γ-CsPbI$_{3}$, +1% biaxial strain in the (001) plane by MACE-MPA-0 (machine-learned potential) => E$_{strain}$ 0.490 meV/atom, mean biaxial stress (tension positive) 0.158 GPa
Rb$_{2}$Cs$_{2}$HgP$_{2}$ (#166) by HSE06 hybrid DFT => computed min. direct gap 1.650 eV